DFT results

Calculations on rhombohedral perovskite cesium germanium iodide with PBE0 yield a formation energy of -0.92 eV per atom.

Calculations on wurtzite cadmium sulfide (space group P63mc) with PBE+D3 yield a formation energy of -0.64 eV per atom. Measurements on CdS (P63mc) find a formation enthalpy of -162 kJ/mol (α (hexagonal), 298 K).

Calculations on RTA (rubidium titanyl arsenate) with LDA yield a formation energy of -2.43 eV per atom.

Calculations on titanium trisulfide (space group P21/m) with r2SCAN yield a formation energy of -1.14 eV per atom.